First-principles data

formula  symmetry  case  theory  remark  result
orthorhombic Ta5Si  #65  -  r2SCAN+SOC  -  mean density of states in a window of roughly ±0.2 eV centred on EF 0.649 states/eV per atom
orthorhombic PdRb2OSe  #44  strained +5.4% in shear between [010] and [001]  HSE06  without LO-TO splitting  highest-frequency Γ mode without LO–TO splitting 424 1/cm
ScInAl2N4  C2/m  -  PBEsol  without LO-TO splitting  highest-frequency Γ mode without LO–TO splitting 652 1/cm
monoclinic NbTaPbO6  #8  -  HSE06  doubtful: it includes the strain energy of another functional's geometry  ΔE_mix vs. C2/m PbNb2O6 and C2/m PbTa2O6 -1.420 meV per atom